Within ωB97X-D3(BJ), gaseous Ge(NMe2)⁻ (triplet, anion of: (dimethylamido)germanium) (remark: a ground state's spin is unsure) is found to have a Hirshfeld partial charge on germanium of -0.54 e, a net charge on the dimethylamino ligand from Hirshfeld population analysis of -0.46 e, a net Hirshfeld spin population at the Ge site of 1.72 and a spin population (Hirshfeld) on N(CH3)2 of 0.28.
gaseous GeCl2(NMe3)⁻ (doublet, in loosely held pieces, anion of: dichloro(trimethylamine)germanium) was studied in ωB97X-D3(BJ), where its Hirshfeld partial charge on germanium equals -0.17 e, its charge on each chlorine atom by Hirshfeld partitioning equals -0.37 e, its net Hirshfeld spin population at the Ge site equals 0.83 and its Hirshfeld spin population per Cl atom equals 0.07.
gaseous GeCl2(NMe2)2 (name: dichlorobis(dimethylamino)germane) was studied in ωB97X-D3(BJ), where its Hirshfeld partial charge on germanium equals 0.48 e, its charge on each chlorine atom by Hirshfeld partitioning equals -0.16 e and its Hirshfeld charge on each NMe2 ligand equals -0.08 e.
Within ωB97X-D3(BJ), gaseous GeH3Me⁺ (doublet, in loosely held pieces, cation of: methylgermane) is found to have a Hirshfeld partial charge on germanium of 0.64 e and a net Hirshfeld spin population at the Ge site of 0.72.
gaseous GeOCl⁻ (singlet, anion of: chlorooxogermanium) was studied in ωB97X-D3(BJ), where its Hirshfeld partial charge on germanium equals 0.05 e, its Hirshfeld partial charge on oxygen equals -0.58 e and its Hirshfeld partial charge on chlorine equals -0.47 e.
Within ωB97X-D3(BJ), gaseous GeI2⁻ (doublet, anion of: diiodogermylene) is found to have a Hirshfeld partial charge on germanium of -0.22 e, a charge on each iodine atom by Hirshfeld partitioning of -0.39 e, a net Hirshfeld spin population at the Ge site of 0.83 and a Hirshfeld spin population per I atom of 0.09.
Within ωB97X-D3(BJ), gaseous GeFCl3 (name: trichlorofluorogermane) is found to have a Hirshfeld partial charge on germanium of 0.49 e, a Hirshfeld partial charge on fluorine of -0.21 e and a charge on each chlorine atom by Hirshfeld partitioning of -0.09 e.
gaseous Ge(NMe2)2⁺ (doublet, cation of: bis(dimethylamido)germanium) was studied in ωB97X-D3(BJ), where its Hirshfeld partial charge on germanium equals 0.43 e, its minimum Hirshfeld charge of any NMe2 ligand equals 0.11 e, its maximum Hirshfeld charge among the dimethylamido ligands equals 0.45 e, its net Hirshfeld spin population at the Ge site equals 0.05, its lowest Hirshfeld spin population (Nα − Nβ) of one dimethylamido ligand equals 0.04 and its highest Hirshfeld spin population ρ_spin on a single NMe₂ ligand equals 0.91.
Within ωB97X-D3(BJ), gaseous GeH2Me⁻ (singlet, anion of: dihydrido(methyl)germanium) is found to have a Hirshfeld partial charge on germanium of -0.35 e, a Hirshfeld charge q per single-atom H ligand on the central Ge of -0.17 e and a net Hirshfeld charge on the Me ligand of -0.31 e.
gaseous GeMe2Br2⁻ (doublet, anion of: dibromodimethylgermane) was studied in ωB97X-D3(BJ), where its Hirshfeld partial charge on germanium equals 0.18 e, its Hirshfeld charge on each CH3 ligand equals -0.18 e, its charge on each bromine atom by Hirshfeld partitioning equals -0.42 e, its net Hirshfeld spin population at the Ge site equals 0.52, its Hirshfeld spin population of each methyl group bound to the central atom equals 0.07 and its Hirshfeld spin population per Br atom equals 0.17.
gaseous GeH2(NCMe)⁺ (doublet, cation of: (acetonitrile)dihydridogermanium) was studied in ωB97X-D3(BJ), where its Hirshfeld partial charge on germanium equals 0.52 e, its Hirshfeld charge q per single-atom H ligand on the central Ge equals 0.01 e, its Hirshfeld charge on the acetonitrile ligand equals 0.46 e, its net Hirshfeld spin population at the Ge site equals 0.78, its Hirshfeld Nα − Nβ for each terminal H on the central Ge equals 0.07 and its Hirshfeld spin population on the acetonitrile ligand equals 0.07.
Within ωB97X-D3(BJ), gaseous GeH2(NHMe2)⁻ (doublet, in loosely held pieces, anion of: (dimethylamine)dihydridogermanium) is found to have a Hirshfeld partial charge on germanium of -0.54 e and a net Hirshfeld spin population at the Ge site of 0.90.
Within ωB97X-D3(BJ), gaseous GeH2Br2⁺ (doublet, cation of: dibromogermane) is found to have a Hirshfeld partial charge on germanium of 0.50 e, a charge on each hydrogen atom by Hirshfeld partitioning of 0.03 e, a charge on each bromine atom by Hirshfeld partitioning of 0.22 e, a net Hirshfeld spin population at the Ge site of 0.01, a Hirshfeld spin population per H atom of 0.00 and a Hirshfeld spin population per Br atom of 0.50.
gaseous Ge(vinyl)2⁺ (doublet, cation of: divinylgermanium) was studied in ωB97X-D3(BJ), where its Hirshfeld partial charge on germanium equals 0.67 e, its Hirshfeld charge on each vinyl ligand equals 0.17 e, its net Hirshfeld spin population at the Ge site equals 0.71 and its Hirshfeld spin population on each vinyl ligand equals 0.15.
Within ωB97X-D3(BJ), gaseous GeCl(OH)2⁺ (singlet, cation of: chlorodihydroxogermanium) is found to have a Hirshfeld partial charge on germanium of 0.86 e, a Hirshfeld partial charge on chlorine of 0.11 e and a Hirshfeld partial charge of each hydroxide ligand of 0.02 e.
Within ωB97X-D3(BJ), gaseous GeH2Cl2⁺ (doublet, cation of: dichlorogermane) is found to have a Hirshfeld partial charge on germanium of 0.57 e, a charge on each hydrogen atom by Hirshfeld partitioning of 0.04 e, a charge on each chlorine atom by Hirshfeld partitioning of 0.17 e, a net Hirshfeld spin population at the Ge site of 0.01, a Hirshfeld spin population per H atom of 0.00 and a Hirshfeld spin population per Cl atom of 0.50.